Simulation summary

amorphous SiO2 surface model (OH coverage = 4.1 nm⁻²), band of the Si-O stretch of O bonded to Ru and Si (one mode per cell) at the reacting site before the step O-H* + O-Ru(C5H5)* → (O)2Ru* + CpH (earlier: RuCp2 binds at O-H and loses Cp as CpH), simulation cell of 1.5 nm² by PBEsol (remark: such values missed their lab check in r2SCAN+rVV10; one small patch, and a learned potential made the glass) → wave number (harmonic) 1071 1/cm